Computed values

LAK on r2SCAN geometries predicts that a Ga atom (bonded to 4 O at 1.82 to 1.88 Å) in amorphous InGaZnO4 of low density (4.75 g/cm³) (defect-free, quenched sample 5) (remark: such values missed their lab check; a learned potential made the glass) has a ⁷¹Ga NMR quadrupolar coupling parameter C_Q of 14.9 MHz.